DFT results

Calculations on a neutral nitrogen vacancy defect (Vac_N) (site 2 of 2) in Ti5CN4 in No. 139 (50-atom supercell) with r²SCAN yield an average DOS within approximately ±0.4 eV of the Fermi level of 0.381 states/eV per atom.

Calculations on Ir7SbSi10 in No. 6 (middle impurity pair) with r²SCAN yield an average DOS within approximately ±0.4 eV of the Fermi level of 0.189 states/eV per atom.

Calculations on substitutional palladium on the platinum site (Pd_Pt) in RuPt in No. 12 (1 out of 18) with HSE yield an average DOS within approximately ±0.4 eV of the Fermi level of 0.740 states/eV per atom.

Calculations on substitutional zirconium on the bismuth site (Zr_Bi) in NiPtBi2O8 in No. 10 (1 out of 4) with HSE yield an average DOS within approximately ±0.4 eV of the Fermi level of 0.094 states/eV per atom, a spin polarization near the Fermi level of 63.00 %, a total spin moment m_s of the cell of 3 μB and a maximum site-projected spin moment of 1.453 μB.

With HSE, we obtain for neutral niobium on the ruthenium site (Nb_Ru) (4-fold site) in Nb3Ru5B2 in No. 127 (40-atom supercell) an average DOS within approximately ±0.4 eV of the Fermi level of 0.245 states/eV per atom.

With rev-vdW-DF2, we obtain for PtPdSe3S in No. 8 an average DOS within approximately ±0.4 eV of the Fermi level of 0.247 states/eV per atom and a mixing enthalpy with respect to C2/m PtPdS4 and C2/m PtPdSe4 of 3.279 meV per atom.

With rMS-RPBEl, we obtain for Sc2IrPtIn4 in Amm2 an average DOS within approximately ±0.4 eV of the Fermi level of 0.441 states/eV per atom.

Calculations on a neutral tantalum vacancy defect (Vac_Ta) (site 2 of 2) in Ca3TaO6 in No. 148 (40-atom supercell) with HSE yield an average DOS within approximately ±0.4 eV of the Fermi level of 0.072 states/eV per atom.